Simulation summary

## amorphous InGaZnO4 of low density (4.75 g/cm³), O atom (of a hydroxyl; neighbours Zn at 2.00 Å (which has 3 O), Zn at 2.04 Å (5 O); H at 0.968 Å; 0.97 Å from the defect) at interstitial H (charge -1; as a hydroxyl; nearest metals Zn at 2.5 Å, Zn at 2.5 Å, Zn at 3.2 Å, Ga at 3.6 Å and In at 3.6 Å)
r2SCAN ΔSCF results
remark: a learned potential made the glass; metals trap two of the electrons, and in HSE06 such forms are almost never as stable as charge +1; without the cell's charged background, about 0.2 eV higher per unit of positive charge
core-level O 1s binding-energy shift (relative to its element's mean in the defect-free film): 0.28 eV